{"compound": "Cu3Lu3Sb4", "space_group": "I-43d, no. 220", "method": "r²SCAN+rVV10", "V/N [Å^3/atom]": 20.8}
{"compound": "FeLa2O6Rh", "space_group": "R-3, no. 148", "method": "r²SCAN+U", "maximum magnetic moment on an individual atom [μ_B]": 3.92, "μ0M [T]": 0.00, "E(lowest non-FM order) − E(FM) [meV per magnetic atom]": -16}